{"compound": "Zn2Ga2O5", "space_group": "R3m", "system": "-1.5% biaxial strain in the (10-10) plane", "method": "r2SCAN+D4", "theoretical Eg [eV]": 1.80}
{"compound": "Ca2SF2", "space_group": "P-3m1", "method": "WC", "theoretical Eg [eV]": 3.57}
{"compound": "InGa2AlSb3As", "space_group": "P1", "method": "DFT-HSE06", "theoretical Eg [eV]": 0.92}
{"compound": "CuCdAlSe3", "space_group": "Cm", "method": "DD-r2SCANH+SOC", "theoretical Eg [eV]": 1.53}
{"compound": "Hf2CSn MAX phase", "space_group": "P63/mmc", "method": "HSE12s", "theoretical Eg [eV]": 0.00}
{"compound": "MgTlF3", "space_group": "Pm-3m", "method": "M06-SX", "theoretical Eg [eV]": 5.40}
{"compound": "SrPb2Br5Cl", "space_group": "Cm", "system": "on the lattice of CaPb2Br5Cl", "method": "DFT-HSE06", "theoretical Eg [eV]": 4.30}
{"compound": "NbRhNi", "space_group": "I4mm", "method": "DFT-HSE06", "theoretical Eg [eV]": 0.00}